DFT results

## H-covered Si0.5Ge0.5(100)(2×1) (two H per dimer, one on each atom), recoil ejection of H from the surface, outward normal impulse on the hydrogen atom, bound to 1 surface silicon atom and recessed 0.08 Å from the highest atom, 1.22 nm² simulation cell at 0 K
r2SCAN results
remark: Bader's method divides the host's own bonds unreliably
mean Bader charge on the bonded Si neighbors before the kick: 0.91 e